compound; symmetry; case; functional; remark; result
ordered NbS1.5Se0.5; P3m1, #156; -; GFN1-xTB (tight binding); -; "DOS within ~0.4 eV of EF 1.021 states/eV per atom; relative energy taking the P-6m2 atomic ordering with 15% unlike-species pairs as zero 16.37 meV atom⁻¹"
InAgO; Pma2, #28; -; optB88-vdW; -; DOS within ~0.4 eV of EF 0.149 states/eV per atom
WTiO4; Pmn21, #31; -; LAK; -; DOS within ~0.4 eV of EF 0.421 states/eV per atom
Hf2ZrTaO8; Pmm2, #25; +0.5% biaxial strain in the (001) plane; revTPSS; doubtful; DOS within ~0.4 eV of EF 0.283 states/eV per atom
Ta6AlSiC4; P-6m2, #187; -; PW91; -; DOS within ~0.4 eV of EF 0.337 states/eV per atom
Ti2SSe2Te; P3m1, #156; -; PBE+D3(BJ); -; DOS within ~0.4 eV of EF 0.603 states/eV per atom
Th5Sb3; P63/mcm, #193; at 4 GPa; PBEsol; -; DOS within ~0.4 eV of EF 1.071 states/eV per atom
Zn2Cd3Sn3O8; P4mm, #99; at 4 GPa; PBE+D3(BJ); -; DOS within ~0.4 eV of EF 0.211 states/eV per atom
IrRu3O8; Cmmm, #65; -; SCAN; -; DOS within ~0.4 eV of EF 0.495 states/eV per atom
ordered Ta0.5Nb0.5C; P3m1, #156; -; SCAN; -; DOS within ~0.4 eV of EF 0.309 states/eV per atom
MoSi7C8; R3m, #160; +1% uniaxial strain along [0001]; LDA; -; DOS within ~0.4 eV of EF 0.123 states/eV per atom
SrHfCo2Ga10; Pmmm, #47; -; PBE; -; DOS within ~0.4 eV of EF 0.366 states/eV per atom
RuCo3Si8; R-3m, #166; at 8 GPa; LDA; -; DOS within ~0.4 eV of EF 0.325 states/eV per atom
LaGdB12; Fm-3m, #225; +1% uniaxial strain along [110]; PBEsol; -; "DOS within ~0.4 eV of EF 0.367 states/eV per atom; degree of spin polarisation around EF -68.77 %; maximum atom-resolved spin moment 6.619 Bohr magnetons; E_strained − E_unstrained 0.664 meV atom⁻¹; uniaxial stress σ (positive in tension) 2.197 GPa"
VW2MoS8; P3m1, #156; at 1 GPa; PBE; -; "DOS within ~0.4 eV of EF 0.151 states/eV per atom; degree of spin polarisation around EF -22.67 %; maximum atom-resolved spin moment 0.895 Bohr magnetons"
Hf3ZrTi2N6; P-1, #2; +1.6% biaxial strain in the (001) plane, other dimensions held; PBEsol; doubtful: it relaxed to a cell whose proportions differ from the given one's by over 8%; "DOS within ~0.4 eV of EF 0.375 states/eV per atom; E_strained − E_unstrained 10.62 meV atom⁻¹; average in-plane stress (tensile positive) 9.405 GPa"
HfZrMo4N6; R3; +0.8% biaxial strain in the (0001) plane; BLYP; -; DOS within ~0.4 eV of EF 0.441 states/eV per atom
Co2GeSi; P21; -; rSCAN; -; DOS within ~0.4 eV of EF 0.415 states/eV per atom
TaW3S6Te2; P3m1; +1.5% uniaxial strain along [1-100], other dimensions held; PBE+D3(BJ); doubtful; DOS within ~0.4 eV of EF 0.254 states/eV per atom
PdSeS; Pca21; -1% biaxial strain in the (001) plane; rev-vdW-DF2; -; "DOS within ~0.4 eV of EF 0.150 states/eV per atom; E_strained − E_unstrained 1.247 meV atom⁻¹; average in-plane stress (tensile positive) -1.190 GPa"
VSTe; P3m1; on the lattice of HfSTe; PBE; -; "DOS within ~0.4 eV of EF 0.922 states/eV per atom; degree of spin polarisation around EF 75.59 %; maximum atom-resolved spin moment 1.525 Bohr magnetons"
Hf2TaNbC4; Imma, #74; Imma order with 62% unlike pairs; SCAN; -; DOS within ~0.4 eV of EF 0.273 states/eV per atom
Zr2Fe3Ge; P63/mmc, #194; spins alternating (0001) planes; PBEsol; -; "DOS within ~0.4 eV of EF 0.763 states/eV per atom; maximum atom-resolved spin moment 1.669 Bohr magnetons"
Ga3N2As; P3m1; -; r2SCAN; -; DOS within ~0.4 eV of EF 0.099 states/eV per atom
Pt5AgCu3Al3; P2/m, #10; -3% biaxial strain in the (100) plane; PBEsol; -; "DOS within ~0.4 eV of EF 0.221 states/eV per atom; average in-plane stress (tensile positive) -10.58 GPa"
Sc2TaNbN4; P3m1, #156; -1.2% biaxial strain in the (11-20) plane; PBE; -; "DOS within ~0.4 eV of EF 0.116 states/eV per atom; E_strained − E_unstrained 5.900 meV atom⁻¹; average in-plane stress (tensile positive) -7.051 GPa"
ordered Ta0.5Nb0.5O2; P21/c, #14; +2.4% biaxial strain in the (100) plane; PBEsol; -; "DOS within ~0.4 eV of EF 0.418 states/eV per atom; E_strained − E_unstrained 15.87 meV atom⁻¹; average in-plane stress (tensile positive) 9.601 GPa"
Na2LiTe3; Cmcm, #63; -; PBEsol; -; DOS within ~0.4 eV of EF 0.348 states/eV per atom
Ge3Ga2Te6; R3m, #160; -; rVV10; -; DOS within ~0.4 eV of EF 0.318 states/eV per atom
Ti3Co2Ni2Si5; Pmm2, #25; +3% biaxial strain in the (001) plane, other dimensions held; WC; -; DOS within ~0.4 eV of EF 0.449 states/eV per atom
NbPt3S6Se2; P2/m, #10; at 4 GPa; PBE+D3(BJ); doubtful; DOS within ~0.4 eV of EF 0.370 states/eV per atom
Ti4Ni3P8; P-4m2, #115; -0.8% biaxial strain in the (001) plane; PBE; -; "DOS within ~0.4 eV of EF 0.462 states/eV per atom; E_strained − E_unstrained 1.710 meV atom⁻¹; average in-plane stress (tensile positive) -2.000 GPa"